DFT results

When the (0001) surface plane of Al₂S₃ (space group R32, No. 155) is calculated with r²SCAN+rVV10, the valence band maximum below the vacuum level is 5.3 eV.
We ran r²SCAN+U on the (100) surface plane of TiVO₄(OH) (space group P2₁/c, No. 14) and found that its valence band maximum below the vacuum level is 8.1 eV.
We ran r²SCAN+rVV10 on the (001) surface plane of Cd₃Te₂Br₂ (space group P-4m2, No. 115) and found that its valence band maximum below the vacuum level is 6.5 eV.
When the (11-20) surface plane of Sr₃LuGaO₆ (space group R-3c, No. 167) is calculated with DFT-r2SCAN, the valence band maximum below the vacuum level is 3.8 eV.
When the (120) surface plane of InAlAs₂ (space group Pna2₁, No. 33) is calculated with DFT-r2SCAN, the valence band maximum below the vacuum level is 5.4 eV.
We ran DFT-r2SCAN on the (100) surface of KTaO3 (space group Pm-3m) and found that its valence band maximum below the vacuum level is 4.7 eV.
We ran r²SCAN+rVV10 on the (110) surface plane of TlInCl₂ (space group P2₁3, No. 198) and found that its valence band maximum below the vacuum level is 5.0 eV.
When the (02-21) surface plane of Ge₂(SO₃)(SeO₃)₃ (space group R-3, No. 148) is calculated with r²SCAN+rVV10, the valence band maximum below the vacuum level is 8.2 eV.
When the (110) surface plane of PtGe₂O₆ (space group P4₂/mnm, No. 136) is calculated with DFT-r2SCAN, the valence band maximum below the vacuum level is 7.2 eV.
We ran r²SCAN+rVV10 on the (01-11) surface plane of SrMg₂N₂ (space group P-3m1, No. 164) and found that its valence band maximum below the vacuum level is 3.1 eV.
We ran r²SCAN+U+rVV10 on the (110) surface of Cu3PO4 (space group Pmn21) and found that its valence band maximum below the vacuum level is 5.3 eV.
When the (010) surface plane of BaAg₂SiO₄ (space group I222, No. 23) is calculated with DFT-r2SCAN, the valence band maximum below the vacuum level is 5.2 eV.
When the (100) surface plane of BeTe (space group P4₂/mnm, No. 136) is calculated with r²SCAN+rVV10, the valence band maximum below the vacuum level is 5.7 eV.
When the (001) surface plane of InSbSe₃ (space group Pnma, No. 62) is calculated with r²SCAN+rVV10, the valence band maximum below the vacuum level is 5.8 eV.
When the (001) surface plane of CaWO₄ (space group I4₁/a, No. 88) is calculated with DFT-r2SCAN, the valence band maximum below the vacuum level is 7.9 eV.
When the (010) surface plane of TlBiO₃ (space group Pca2₁, No. 29) is calculated with r²SCAN+rVV10, the valence band maximum below the vacuum level is 4.9 eV.